When CoAsO4 [Pnc2] is calculated with r2SCAN meta-GGA, the mean electron effective mass is 1.22 electron masses.
When CaBaSbBr [R-3m] is calculated with HSE06 hybrid DFT, the mean electron effective mass is 0.59 electron masses.
When GaPbBO4 [Pnma] is calculated with r2SCAN meta-GGA, the mean electron effective mass is 0.75 electron masses.
When GdAuOSe [P4/nmm] is calculated with WC, the mean electron effective mass is 0.12 electron masses.
When MnZrO3 [R3c] is calculated with DFT (PBEsol) (remark: doubtful), the mean electron effective mass is 1.89 electron masses.
We ran r2SCAN meta-GGA on MnTiO4 [P21/c] ((001) in-plane biaxial strain of -1%) and found that its mean electron effective mass is 0.63 electron masses.
We ran HSE06+D3 on ordered Ga0.625Al0.375Te0.125Se0.875 [P3m1] (P = 6 GPa) (remark: doubtful) and found that its mean electron effective mass is 0.40 electron masses.
When Sn5ZrN8 [R-3m] is calculated with r2SCAN meta-GGA, the mean electron effective mass is 0.14 electron masses.